Q: What does DFT-LDA give for an orthorhombic AsSbSr3(100) slab in Pmmn, no. 59 (4.7 Å slab)?
A: The theoretical direct band gap is 0.225 eV.

Q: What does HSE12s give for a rhombohedral Cl6NbRb(11-20) slab in R-3m, no. 166 (14.4 Å slab)?
A: The theoretical direct band gap is 3.345 eV.

Q: What does hybrid DFT (HSE06) give for a monoclinic Mg3Se2Te(010) slab in Cc, no. 9 (6.5 Å slab)?
A: The theoretical direct band gap is 3.354 eV.

Q: What does sX-LDA give for a trigonal AsAuHLa(11-20) slab in P3m1, no. 156 (6.5 Å slab)?
A: The theoretical direct band gap is 1.185 eV.